Computed values

With LAK on r2SCAN geometries, we obtain for a Zn atom (bonded to 4 O; 2.53 Å from the defect) at interstitial H (charge +1; as a hydroxyl; nearest metals Ga at 2.4 Å, Zn at 2.5 Å, Ga at 2.7 Å, Ga at 3.4 Å and Zn at 3.5 Å) in underdense amorphous InGaZnO₄ of density 5.24 g/cm³ (remark: such values missed their lab check; a learned potential made the glass; the sign means little, as η is near 1) a QCC C_Q for Zn-67 of 17.5 MHz. Calculations on a Zn atom (neighbours O at 1.95, 1.99, 2.03 and 2.05 Å; nearest metal In at 3.02 Å; 2.24 Å from the defect) at interstitial H (charge +1; as a hydroxyl; nearest metals Zn at 2.2 Å, Zn at 2.5 Å, In at 2.6 Å, In at 2.7 Å and Ga at 2.9 Å) in amorphous In-Ga-Zn oxide (In:Ga:Zn = 5:1:6) with HSE06 on r2SCAN geometries (remark: such values missed their lab check; a learned potential made the glass) yield a QCC C_Q for Zn-67 of 23.6 MHz and a ηQ of 0.71.